First-principles data

layered hexagonal (held flat) AlN with Zn on 16.7% of the cation sites and Zr on 16.7% of the cation sites, clamped to the wurtzite phase's (0001) plane at +1% biaxial strain, one quasi-random Al32Zn8Zr8N48 cell / DFT (r2SCAN) (remark: not checked against measurements) / total energy difference with respect to the wurtzite-phase film 259.6 meV per formula unit
Mg/Si co-substituted AlN in the layered hexagonal phase, kept flat, with cation-site fractions of 16.7% and 16.7%, respectively, clamped to the wurtzite phase's (0001) plane at -2% biaxial strain, one quasi-random Al32Mg8Si8N48 cell / HSE06 on r2SCAN+rVV10 geometries (remark: not checked against measurements) / total energy difference with respect to the wurtzite-phase film 574.4 meV per formula unit
Ca/Zr co-substituted AlN in the layered hexagonal phase, kept flat, with cation-site fractions of 16.7% and 16.7%, respectively, clamped to the wurtzite phase's (0001) plane at -1% biaxial strain, one quasi-random Al32Ca8Zr8N48 cell / DFT-LDA (remark: not checked against measurements) / total energy difference with respect to the wurtzite-phase film 320.9 meV per formula unit
Ca/Hf co-substituted AlN in the layered hexagonal phase, kept flat, with cation-site fractions of 8.33% and 8.33%, respectively, clamped to the wurtzite phase's (0001) plane at -3% biaxial strain, one quasi-random Al40Ca4Hf4N48 cell / r2SCAN+rVV10 (remark: not checked against measurements) / total energy difference with respect to the wurtzite-phase film 591.1 meV per formula unit
layered hexagonal (held flat) AlN with Zn on 16.7% of the cation sites and Hf on 16.7% of the cation sites, clamped to the wurtzite phase's (0001) plane at +1% biaxial strain, one quasi-random Al32Zn8Hf8N48 cell / DFT (r2SCAN) (remark: not checked against measurements) / total energy difference with respect to the wurtzite-phase film 261.7 meV per formula unit
Ca/Ti co-substituted GaN in the layered hexagonal phase, kept flat, with cation-site fractions of 16.7% and 16.7%, respectively, clamped to the wurtzite phase's (0001) plane at +2% biaxial strain, one quasi-random Ga32Ca8Ti8N48 cell / HSE06 on r2SCAN+rVV10 geometries (remark: not checked against measurements) / total energy difference with respect to the wurtzite-phase film 300.7 meV per formula unit
Ca/Si co-substituted GaN in the layered hexagonal phase, kept flat, with cation-site fractions of 8.33% and 8.33%, respectively, clamped to the wurtzite phase's (0001) plane at +2% biaxial strain, one quasi-random Ga40Ca4Si4N48 cell / DFT (PBEsol) (remark: not checked against measurements) / total energy difference with respect to the wurtzite-phase film 418.0 meV per formula unit
h-BN-like ZnO with 25% Ca substitution on the cation sublattice, layers constrained to be planar, clamped to the wurtzite phase's (0001) plane at +3% biaxial strain, one quasi-random Zn36Ca12O48 cell / r2SCAN+rVV10 (remark: not checked against measurements) / total energy difference with respect to the wurtzite-phase film 62.7 meV per formula unit